First-principles data

molybdenum(001) surface, 7.9 Å slab | PBE | density of states within about 0.2 eV of the Fermi level: 1.401 states/eV per atom
SiGe [P3m1], S substituting for Ge, 1 in 18 | r2SCAN | computed gap between filled and empty levels: 0.000 eV
WMoSi4(010) surface [Cmmm], 11.8 Å slab | PBEsol (remark: doubtful: it includes the strain energy of another functional's geometry) | surface energy: 2.79 J/m2
WC-type molybdenum monophosphide(11-20) surface, 9.7 Å slab | PBE | surface energy: 2.38 J/m2
PbSnSTe(11-20) surface [R3m], 8.6 Å slab | WC | ionization potential: 4.56 eV
BiBa3N [P63/mmc] | PBE | computed widest gap near the Fermi level: 0.769 eV | computed gap between filled and empty levels: 0.769 eV
θ-aluminium oxide [C2/m], neutral oxygen-site vacancy (site 1 of 3), supercell size: 30 atoms | LDA | mean outward shift of the defect site's first shell of neighbours: -0.058 Å | largest shift of a host atom: 0.217 Å
cobalt monoaluminide(100) surface [Pmmn], 5.4 Å slab | MACE-MPA-0 (machine-learned potential) | surface energy: 1.78 J/m2
Ti3Cu2Al(010) surface [Pmmn], 8.3 Å slab | EAM (force field) | surface energy: 1.58 J/m2
ZrTiP2Cl2 [Pm], two-dimensional crystal, number of layers: 1 | LDA (remark: doubtful) | electron affinity: 4.90 eV
In3GaSe2TeS [P31m] | PBE+D3(BJ) | formation energy: -0.44 eV/atom
NbWAlC [P6_3mc], neutral aluminum-on-tungsten antisite defect, supercell size: 32 atoms | r2SCAN | density of states within about 0.4 eV of the Fermi level: 0.403 states/eV per atom